According to HSE, KNdS2O8 (P-1) has an optical dielectric constant of 2.66, a refractive index (RI) of 1.63, an optical birefringence of 0.071, a sub-bandgap reflectance of 0.057 and an electronic polarizability of 13.5 Å³ per formula unit.

According to r²SCAN+U and HSE06, V3MoP6O24 (P1) has an optical dielectric constant of 4.96, an ε_ionic of 12.3, a refractive index (RI) of 2.23, an optical birefringence of 0.138, a sub-bandgap reflectance of 0.144 and an electronic polarizability of 59.4 Å³ per formula unit.

At the HSE level, SrB2S4 (P21/c) shows an optical dielectric constant of 4.68, a refractive index (RI) of 2.16, an optical birefringence of 0.129, a sub-bandgap reflectance of 0.135 and an electronic polarizability of 17.5 Å³ per formula unit.

According to HSE, AlNa3As2 (Ibam) has an optical dielectric constant of 6.43, a refractive index (RI) of 2.54, an optical birefringence of 0.243, a sub-bandgap reflectance of 0.189 and an electronic polarizability of 22.2 Å³ per formula unit.

At the r²SCAN level, CuAgLa2O2S2 (P-4m2) (remark: has imaginary modes) shows an optical dielectric constant of 6.39, a refractive index (RI) of 2.53, an optical birefringence of 0.127, a sub-bandgap reflectance of 0.187, an electronic polarizability of 22.0 Å³ per formula unit and a maximum polar LO phonon wavenumber of 549 1/cm.

At the HSE level, potassium pentafluorobismuthate(III) (K2BiF5) (Pnma) shows an optical dielectric constant of 2.27, a refractive index (RI) of 1.51, an optical birefringence of 0.054, a sub-bandgap reflectance of 0.041 and an electronic polarizability of 9.89 Å³ per formula unit.

At the r²SCAN and r²SCAN+rVV10 level, cubic perovskite RbPbCl3 (Pm-3m) (remark: has imaginary modes) shows an optical dielectric constant of 3.52, a refractive index (RI) of 1.88, an optical birefringence of 0.000, a sub-bandgap reflectance of 0.093, an electronic polarizability of 19.3 Å³ per formula unit and a maximum polar LO phonon wavenumber of 248 1/cm.

At the HSE level, Ba2MoO3F4 (Cc) shows an optical dielectric constant of 2.97, a refractive index (RI) of 1.72, an optical birefringence of 0.156, a sub-bandgap reflectance of 0.070 and an electronic polarizability of 14.8 Å³ per formula unit.

According to HSE, Al5C3N (P63/mmc) has an optical dielectric constant of 6.37, a refractive index (RI) of 2.52, an optical birefringence of 0.129, a sub-bandgap reflectance of 0.187 and an electronic polarizability of 15.3 Å³ per formula unit.

According to HSE, polonium(IV) oxide (PoO2) (Fm-3m) has an optical dielectric constant of 7.03, a refractive index (RI) of 2.65, an optical birefringence of 0.000, a sub-bandgap reflectance of 0.205 and an electronic polarizability of 6.46 Å³ per formula unit.

At the r²SCAN and r²SCAN+rVV10 level, α-platinic oxide (P-3m1) shows an optical dielectric constant of 7.96, an ε_ionic of 2.35, a refractive index (RI) of 2.82, an optical birefringence of 1.227, a sub-bandgap reflectance of 0.227 and an electronic polarizability of 5.67 Å³ per formula unit.

At the HSE level, AgCu2F5 (Cmcm) shows an optical dielectric constant of 2.63, a refractive index (RI) of 1.62, an optical birefringence of 0.105, a sub-bandgap reflectance of 0.056 and an electronic polarizability of 8.57 Å³ per formula unit.

At the r²SCAN and r²SCAN+rVV10 level, W3Te2Se4 (P-6m2) shows an optical dielectric constant of 12.4, an ε_ionic of 0.34, a refractive index (RI) of 3.52, an optical birefringence of 1.501, a sub-bandgap reflectance of 0.311 and an electronic polarizability of 38.9 Å³ per formula unit.

At the r²SCAN+rVV10 and HSE06 level, CsGdS2 (P63/mmc) shows an optical dielectric constant of 4.54, an ε_ionic of 6.85, a refractive index (RI) of 2.13, an optical birefringence of 0.120, a sub-bandgap reflectance of 0.131 and an electronic polarizability of 15.1 Å³ per formula unit.

At the HSE level, Ba2GeO2S2 (P21/m) shows an optical dielectric constant of 3.88, a refractive index (RI) of 1.97, an optical birefringence of 0.070, a sub-bandgap reflectance of 0.106 and an electronic polarizability of 18.4 Å³ per formula unit.

According to HSE, CaTeF6 (Fm-3m) has an optical dielectric constant of 2.07, a refractive index (RI) of 1.44, an optical birefringence of 0.000, a sub-bandgap reflectance of 0.032 and an electronic polarizability of 10.2 Å³ per formula unit.

At the r²SCAN level, PrKP4O12 (P21) shows an optical dielectric constant of 2.56, an ε_ionic of 3.86, a refractive index (RI) of 1.60, an optical birefringence of 0.017, a sub-bandgap reflectance of 0.053 and an electronic polarizability of 20.5 Å³ per formula unit.

Experimentally, GaF3 (R-3c) has a refractive index of 1.438 (at 589 nm). According to HSE, gallium(III) fluoride (GaF3) (Cmcm) has an optical dielectric constant of 1.97, a refractive index (RI) of 1.40, an optical birefringence of 0.009, a sub-bandgap reflectance of 0.028 and an electronic polarizability of 3.15 Å³ per formula unit.

According to r²SCAN+U and HSE06, VNbCrO6 (P42nm) (remark: has imaginary modes) has an optical dielectric constant of 6.32, a refractive index (RI) of 2.51, an optical birefringence of 0.088, a sub-bandgap reflectance of 0.186, an electronic polarizability of 14.4 Å³ per formula unit and a maximum polar LO phonon wavenumber of 826 1/cm.

According to r²SCAN and r²SCAN+rVV10, ErCsSiS4 (P212121) has an optical dielectric constant of 4.33, an ε_ionic of 4.67, a refractive index (RI) of 2.08, an optical birefringence of 0.206, a sub-bandgap reflectance of 0.123 and an electronic polarizability of 22.9 Å³ per formula unit.

According to r²SCAN and r²SCAN+rVV10, Bi4As2S3 (P-3m1) (remark: has imaginary modes) has an optical dielectric constant of 25.7, a refractive index (RI) of 5.07, an optical birefringence of 1.717, a sub-bandgap reflectance of 0.450, an electronic polarizability of 50.5 Å³ per formula unit and a maximum polar LO phonon wavenumber of 242 1/cm.

According to HSE, InSc3S6 (R3) has an optical dielectric constant of 6.85, a refractive index (RI) of 2.62, an optical birefringence of 0.008, a sub-bandgap reflectance of 0.200 and an electronic polarizability of 33.9 Å³ per formula unit.

At the r²SCAN level, chalcopyrite zinc tin nitride shows an optical dielectric constant of 8.26, an ε_ionic of 5.09, a refractive index (RI) of 2.87, an optical birefringence of 0.001, a sub-bandgap reflectance of 0.234 and an electronic polarizability of 9.10 Å³ per formula unit.

At the HSE level, dittmarite-type KMgPO4·H2O shows an optical dielectric constant of 2.39, a refractive index (RI) of 1.55, an optical birefringence of 0.029, a sub-bandgap reflectance of 0.046 and an electronic polarizability of 8.23 Å³ per formula unit.